Computed values

formula, space group, case, theory, result
LiGdCl4, I41/a, at 300 K, r2SCAN, a-axis lattice thermal conductivity 1.5 W m⁻¹ K⁻¹; b-axis lattice thermal conductivity 1.5 W m⁻¹ K⁻¹; κph ∥ c 1.6 W m⁻¹ K⁻¹
KYSiS₄, P2₁, at T = 300 K, r2SCAN, lattice thermal conductivity 1.1 W m⁻¹ K⁻¹; isotope-pure lattice thermal conductivity (LTC) 1.2 W m⁻¹ K⁻¹; lattice thermal conductivity κL for 100 nm grains 0.94 W m⁻¹ K⁻¹; lattice contribution to the thermal diffusivity 0.78 mm²/s; constant-volume volumetric heat capacity ρc_v 1.47 MJ/(m³ K); heat-capacity-weighted anharmonic phonon linewidth as a percentage of frequency 2.8
SrLa₃Mn₃CrO₁₂, R3, at T = 600 K, r2SCAN+U, lattice thermal conductivity 1.5 W m⁻¹ K⁻¹; isotope-pure lattice thermal conductivity (LTC) 1.5 W m⁻¹ K⁻¹; lattice thermal conductivity κL for 100 nm grains 1.5 W m⁻¹ K⁻¹; lattice contribution to the thermal diffusivity 0.46 mm²/s; constant-volume volumetric heat capacity ρc_v 3.33 MJ/(m³ K); heat-capacity-weighted anharmonic phonon linewidth as a percentage of frequency 7.3
MgZn₂TeO₆, C2/c, at T = 600 K, r2SCAN, a-axis lattice thermal conductivity 2.3 W m⁻¹ K⁻¹; b-axis lattice thermal conductivity 2.4 W m⁻¹ K⁻¹; κph ∥ c 1.7 W m⁻¹ K⁻¹
AuAsO₂, C2, at T = 300 K, r2SCAN+rVV10, lattice thermal conductivity 2.4 W m⁻¹ K⁻¹; isotope-pure lattice thermal conductivity (LTC) 2.4 W m⁻¹ K⁻¹; lattice thermal conductivity κL for 100 nm grains 1.8 W m⁻¹ K⁻¹; lattice contribution to the thermal diffusivity 1.2 mm²/s; constant-volume volumetric heat capacity ρc_v 1.90 MJ/(m³ K); heat-capacity-weighted anharmonic phonon linewidth as a percentage of frequency 2.4
LuBiO4, C2/c, at 300 K, r2SCAN, lattice thermal conductivity 3.8 W m⁻¹ K⁻¹; isotope-pure lattice thermal conductivity (LTC) 3.8 W m⁻¹ K⁻¹; lattice thermal conductivity κL for 100 nm grains 2.9 W m⁻¹ K⁻¹; lattice contribution to the thermal diffusivity 1.5 mm²/s; constant-volume volumetric heat capacity ρc_v 2.60 MJ/(m³ K); heat-capacity-weighted anharmonic phonon linewidth as a percentage of frequency 3.0
CrVS₄, P6̄m2, at T = 600 K, r2SCAN+rVV10, a-axis lattice thermal conductivity 32 W m⁻¹ K⁻¹; b-axis lattice thermal conductivity 32 W m⁻¹ K⁻¹; κph ∥ c 1.6 W m⁻¹ K⁻¹
Y2ScInS6, R3, at 600 K, r2SCAN, a-axis lattice thermal conductivity 1.3 W m⁻¹ K⁻¹; b-axis lattice thermal conductivity 1.3 W m⁻¹ K⁻¹; κph ∥ c 1.4 W m⁻¹ K⁻¹